Simulation summary

Formula; Symmetry; System; Theory; Remark; Gallium-69 hyperfine parameter along the principal axis of weakest coupling [MHz]; ⁶⁹Ga principal hyperfine coupling constant (second largest in magnitude) [MHz]; ⁶⁹Ga principal hyperfine coupling constant (largest in magnitude) [MHz]
wurtzite GaN; P63mc; Ge on Ga's site next to a vacancy of Ga, charge -1, spin 1/2, about Cs symmetry, nucleus: Ga with 4 N at 1.95 to 1.96 Å, 2.94 Å from the atom with the most spin; HSE06; the isotropic part lacks core polarization; -6.60; -7.53; -7.55